Calculated properties

At the r2SCAN+rVV10 level, A15 V<sub>3</sub>Sn (No. 223) (remark: doubtful) shows a density of states within about 0.4 eV of the Fermi level of 1.083 states/eV per atom.